DFT results

## CaIn2SnO6 in #146, at 3 GPa
HISS results
remark: without LO-TO splitting
highest optical phonon frequency at Γ: 676 1/cm

## OsO4 in #121, at 8 GPa
LDA results
remark: without LO-TO splitting
highest optical phonon frequency at Γ: 1023 1/cm

## Sc2TiNbGe2 in #115
PBEsol results
remark: without LO-TO splitting
highest optical phonon frequency at Γ: 309 1/cm

## PbZnSSe in #186, at 3 GPa
r²SCAN+rVV10 results
remark: without LO-TO splitting
highest optical phonon frequency at Γ: 279 1/cm

## PbSi3Ge4 in #160
PET-MAD-S 1.6 (machine-learned potential) results
remark: without LO-TO splitting
highest optical phonon frequency at Γ: 398 1/cm

## ScSbSe in I4/mmm
HSE06 results
remark: without LO-TO splitting
highest optical phonon frequency at Γ: 229 1/cm

## SrCuZn2In in #44
PBEsol results
remark: without LO-TO splitting
highest optical phonon frequency at Γ: 188 1/cm

## Ga7P2As2Sb3 in #119
PBEsol results
remark: without LO-TO splitting
highest optical phonon frequency at Γ: 334 1/cm

## Ti4WNi3 in #123
SevenNet-l3i5 (machine-learned potential) results
remark: doubtful: it relaxed to a cell whose proportions differ from the given one's by over 8%; without LO-TO splitting
highest optical phonon frequency at Γ: 255 1/cm

## Cd2GeS4 in #82, on the lattice of Cd2GeSe4
PET-MAD-S 1.6 (machine-learned potential) results
remark: without LO-TO splitting
highest optical phonon frequency at Γ: 343 1/cm

## Ti2Ni in I4/mmm, +2.4% biaxial strain in the (001) plane
PBEsol results
remark: without LO-TO splitting
highest optical phonon frequency at Γ: 322 1/cm

## Sc3Zr2TiCo6 in #65, -1.2% biaxial strain in the (001) plane
PBEsol results
remark: without LO-TO splitting
highest optical phonon frequency at Γ: 291 1/cm

## Sc3As2S in Immm
PET-MAD-S 1.6 (machine-learned potential) results
remark: without LO-TO splitting
highest optical phonon frequency at Γ: 264 1/cm

## ordered Ba0.5Sr0.5La2CdO5 in #97
PBEsol results
remark: without LO-TO splitting
highest optical phonon frequency at Γ: 627 1/cm

## D022 NbPd3 in #139, +5.4% shear strain between [110] and [001]
PET-MAD-S 1.6 (machine-learned potential) results
remark: without LO-TO splitting
highest optical phonon frequency at Γ: 206 1/cm

## B2 RuAl in Pm-3m, +4.5% shear strain between [001] and [110]
optB88-vdW results
remark: without LO-TO splitting
highest optical phonon frequency at Γ: 327 1/cm

## CsRbGeCl4 in #107, +2% uniaxial strain along [110], other dimensions held
LDA results
remark: without LO-TO splitting
highest optical phonon frequency at Γ: 214 1/cm

## ordered MgBr0.5I1.5 in #6, -1.5% uniaxial strain along [010]
HSE06+D3 results
remark: without LO-TO splitting
highest optical phonon frequency at Γ: 278 1/cm

## LiNaMoO4 in #82
LDA results
remark: without LO-TO splitting
highest optical phonon frequency at Γ: 909 1/cm

## TaZnAl in #129
PBEsol results
remark: without LO-TO splitting
highest optical phonon frequency at Γ: 302 1/cm

## ordered Sr0.5Ca0.5Rh2Sn2 in #65, -1.5% uniaxial strain along [001]
r2SCAN results
remark: without LO-TO splitting
highest optical phonon frequency at Γ: 233 1/cm

## D019 WCo3 in #194
PBEsol results
remark: without LO-TO splitting
highest optical phonon frequency at Γ: 310 1/cm

## ZnTaVO6 in #1, +3% biaxial strain in the (001) plane
PBEsol results
remark: without LO-TO splitting
highest optical phonon frequency at Γ: 977 1/cm

## Zr4NiCu in #123
HSE06 results
remark: without LO-TO splitting
highest optical phonon frequency at Γ: 233 1/cm

## SnPb2SSe2 in #164
r2SCAN results
remark: without LO-TO splitting
highest optical phonon frequency at Γ: 204 1/cm

## Ti3TaIn2 in #123, at 5 GPa
MACE-MPA-0 (machine-learned potential) results
remark: without LO-TO splitting
highest optical phonon frequency at Γ: 239 1/cm

## Ta3Rh5 in #65, -0.8% biaxial strain in the (001) plane
HSE06 results
remark: without LO-TO splitting
highest optical phonon frequency at Γ: 226 1/cm

## IrNiSi in #131
LDA results
remark: without LO-TO splitting
highest optical phonon frequency at Γ: 465 1/cm

## Tl3GaP4 in #6
SevenNet-0 (machine-learned potential) results
remark: without LO-TO splitting
highest optical phonon frequency at Γ: 288 1/cm

## Fe2Mn2Al in #166
r2SCAN results
remark: without LO-TO splitting
highest optical phonon frequency at Γ: 354 1/cm

## Zr4CN in #65, -1% biaxial strain in the (010) plane
r2SCAN results
remark: without LO-TO splitting
highest optical phonon frequency at Γ: 595 1/cm

## BeCu2SnTe4 in I-4, -2.4% uniaxial strain along [100]
MACE-MPA-0 (machine-learned potential) results
remark: without LO-TO splitting
highest optical phonon frequency at Γ: 441 1/cm